{"formula": "HfN3Zr2", "sg": "I4/mmm, No. 139", "case": "(110) slab", "xc": "PBEsol", "work function [eV]": 2.37}
{"formula": "NaGe (sodium monogermanide)", "sg": "I41/a, No. 88", "case": "(100) slab", "xc": "r2SCAN", "work function [eV]": 2.56}
{"formula": "Zr3WRe5", "sg": "Cmcm", "case": "(010) surface", "xc": "r2SCAN", "work function [eV]": 3.84}
{"formula": "NaTaS2", "sg": "P63/mmc", "case": "(0001) surface", "xc": "r2SCAN", "work function [eV]": 2.19}
{"formula": "B4W3", "sg": "P-4m2, No. 115", "case": "(111) slab", "xc": "r2SCAN", "work function [eV]": 4.81}
{"formula": "LaNiPb3", "sg": "Cmmm, No. 65", "case": "(111) slab, spin-unpolarized", "xc": "r2SCAN", "work function [eV]": 3.67}
{"formula": "Fe3Ga2", "sg": "C2/m", "case": "(001) surface", "xc": "r2SCAN", "work function [eV]": 4.62}
{"formula": "CRe2Si3Zr3", "sg": "P63/mcm, No. 193", "case": "(11-20) slab", "xc": "r2SCAN", "work function [eV]": 4.32}
{"formula": "AlTcTi2", "sg": "Cmcm, No. 63", "case": "(100) slab", "xc": "r2SCAN", "work function [eV]": 3.21}
{"formula": "FeMn2Rh3", "sg": "P-3m1, No. 164", "case": "(10-12) slab", "xc": "r2SCAN", "work function [eV]": 4.48}
{"formula": "CO2Ti2Tl", "sg": "P63/mmc, No. 194", "case": "(0001) slab", "xc": "r2SCAN", "work function [eV]": 2.69}
{"formula": "OV3", "sg": "C2/m, No. 12", "case": "(40-1) slab", "xc": "PBEsol", "work function [eV]": 3.74}
{"formula": "NbNi8", "sg": "I4/mmm, No. 139", "case": "(110) slab", "xc": "r2SCAN", "work function [eV]": 4.73}
{"formula": "FeMn3", "sg": "Pmmm, No. 47", "case": "(013) slab", "xc": "r2SCAN", "work function [eV]": 4.11}
{"formula": "LuSc2WRu4", "sg": "P4/mmm", "case": "(201) surface", "xc": "r2SCAN", "work function [eV]": 4.11}
{"formula": "Al3Pa", "sg": "Pm-3m, No. 221", "case": "(221) slab", "xc": "r2SCAN", "work function [eV]": 3.84}
{"formula": "Ti2ReGa5", "sg": "P4/mmm", "case": "(201) surface", "xc": "r2SCAN", "work function [eV]": 4.47}
{"formula": "InN3Zr4", "sg": "P63/mmc, No. 194", "case": "(10-12) slab", "xc": "r2SCAN", "work function [eV]": 3.06}
{"formula": "Ga2Hf5N3", "sg": "R-3m, No. 166", "case": "(01-12) slab", "xc": "r2SCAN", "work function [eV]": 3.43}
{"formula": "Ge2Hf2Ti", "sg": "P4/mbm, No. 127", "case": "(221) slab", "xc": "r2SCAN", "work function [eV]": 4.07}
{"formula": "N7Ti6", "sg": "R-3, No. 148", "case": "(02-21) slab", "xc": "r2SCAN", "work function [eV]": 3.50}
{"formula": "Ba3Mg2Sn3", "sg": "Cmcm, No. 63", "case": "(010) slab, different surface termination", "xc": "r2SCAN", "work function [eV]": 1.84}
{"formula": "LaPd5", "sg": "P6/mmm", "case": "(21-30) surface", "xc": "r2SCAN", "work function [eV]": 3.90}
{"formula": "PdInSn", "sg": "Cmce", "case": "(221) surface", "xc": "r2SCAN", "work function [eV]": 4.35}